formula & system & functional & r(Cu–I) of the scissile bond [Å] & MBO of the Cu–I bond that breaks in the reaction & r(B–Cl) of the scissile bond [Å] & MBO of the B–Cl bond that breaks in the reaction & r(Cu–Cl) for the bond made in the reaction [Å] & bond order (Mayer) of the Cu–Cl bond formed on going from reactants to products \\
\hline
intermediate in the gas-phase ligand-exchange reaction CuI + BCl$_3$ → CuCl + BCl$_2$I & singlet state, after bond formation but before bond cleavage & ωB97X-D3(BJ) & 2.46 & 0.70 & 1.93 & 0.86 & 2.27 & 0.49 \\